First-principles data

compound	symmetry	system	functional	remark	surface energy [J/m²]
(001)-oriented In₄LaRu surface	Pmma	slab thickness = 22.2 Å	HSE06	doubtful: it includes the strain energy of another functional's geometry	1.03
BaCuMnSe3	Cmcm	(110) surface, 11.4 Å film	MACE-MPA-0 (machine-learned potential)	-	0.29
(001)-oriented Ba₄InO surface	I4₁/a	slab thickness = 18.0 Å	r²SCAN+rVV10	-	0.43
Ta3NbC	C2/m	(110) surface, 6.3 Å film	HSE12s	doubtful: it includes the strain energy of another functional's geometry	3.42
(110)-oriented BCaN₃Sr₂ surface	P4/mmm	slab thickness = 13.0 Å	SCAN+rVV10	doubtful: it includes the strain energy of another functional's geometry	0.67
(110)-oriented MgPt₂Y surface	P4/mmm	slab thickness = 4.9 Å	TM	doubtful: it includes the strain energy of another functional's geometry	1.30
(110)-oriented MgPd₂Sc₃ surface	P4/mmm	slab thickness = 4.7 Å	GGA-PBEsol	-	1.25
InGaAs2	R-3m	(11-20) surface, 7.7 Å film	PET-MAD-S 1.6 (machine-learned potential)	-	0.44
(100)-oriented Mg₂Ru₂Sn surface	P4/mbm	slab thickness = 9.9 Å	r²SCAN	-	1.56
(010)-oriented CMn₂ScSi₂Y surface	Cm	slab thickness = 9.2 Å	PET-OMat-S (machine-learned potential)	-	1.94
(110)-oriented CuPt₂W surface	P4/mmm	slab thickness = 5.9 Å	GGA-PBEsol	-	2.71
(100)-oriented CCl₂Eu₂N₂ surface	C2/m	slab thickness = 9.4 Å	LDA+U	doubtful: it includes the strain energy of another functional's geometry	0.88